DFT results

## Ge3Sb2O9 (space group P63/m)
r²SCAN+rVV10 results
mean Ge Bader volume: 7.9 Å³
mean Sb Bader volume: 18.7 Å³
mean O Bader volume: 15.8 Å³

## CaTi₂Rh₃ (space group P4/mmm)
r2SCAN results
mean Ca Bader volume: 13.4 Å³
mean Ti Bader volume: 9.3 Å³
mean Rh Bader volume: 22.4 Å³

## Ru2IrGa3 (space group P4/mmm)
r2SCAN results
mean Ru Bader volume: 16.0 Å³
mean Ir Bader volume: 18.2 Å³
mean Ga Bader volume: 10.4 Å³

## Sc2CoPd (space group P4/mmm)
r2SCAN results
mean Sc Bader volume: 10.9 Å³
mean Co Bader volume: 21.0 Å³
mean Pd Bader volume: 24.8 Å³

## RhGe4P4 (space group P1)
r2SCAN results
mean Rh Bader volume: 17.6 Å³
mean Ge Bader volume: 16.7 Å³
mean P Bader volume: 20.7 Å³

## Y₄SnAsS₂ (space group Imma)
r2SCAN results
mean Y Bader volume: 16.0 Å³
mean Sn Bader volume: 38.2 Å³
mean As Bader volume: 33.7 Å³
mean S Bader volume: 29.5 Å³

## C9H11FN2O5 (space group P21)
r²SCAN+rVV10 results
mean C Bader volume: 6.8 Å³
mean H Bader volume: 4.9 Å³
mean O Bader volume: 16.1 Å³
mean N Bader volume: 12.6 Å³
mean F Bader volume: 15.2 Å³

## Mg₄PtZn₃ (space group P4/mmm)
r2SCAN results
mean Mg Bader volume: 6.0 Å³
mean Pt Bader volume: 29.1 Å³
mean Zn Bader volume: 27.2 Å³

## C₁₂H₂₄MnN₁₀O₁₀ (space group P1̄)
r²SCAN+rVV10 results
mean Mn Bader volume: 10.2 Å³
mean C Bader volume: 6.9 Å³
mean O Bader volume: 17.6 Å³
mean N Bader volume: 12.4 Å³
mean H Bader volume: 3.8 Å³

## La₂Bi₇O₁₄ (space group P1)
r2SCAN results
mean La Bader volume: 19.2 Å³
mean Bi Bader volume: 22.4 Å³
mean O Bader volume: 15.4 Å³

## Sc₂SiS (space group Cmcm)
r2SCAN results
mean Sc Bader volume: 11.2 Å³
mean Si Bader volume: 24.0 Å³
mean S Bader volume: 25.3 Å³

## SrAl2C2 (space group P-3m1)
r2SCAN results
mean Sr Bader volume: 17.0 Å³
mean Al Bader volume: 4.9 Å³
mean C Bader volume: 21.9 Å³

## Mg₁₅Fe (space group P6̄m2)
r2SCAN results
mean Mg Bader volume: 17.1 Å³
mean Fe Bader volume: 62.3 Å³

## Ag5Ga2Sn2 (space group P-1)
r2SCAN results
mean Ag Bader volume: 19.1 Å³
mean Ga Bader volume: 16.7 Å³
mean Sn Bader volume: 24.5 Å³

## Rb₄NpSe₅ (space group I4)
r²SCAN+rVV10 results
mean Rb Bader volume: 29.5 Å³
mean Np Bader volume: 21.3 Å³
mean Se Bader volume: 43.6 Å³

## YTiGe₄ (space group Amm2)
r2SCAN results
mean Y Bader volume: 15.4 Å³
mean Ti Bader volume: 11.1 Å³
mean Ge Bader volume: 21.4 Å³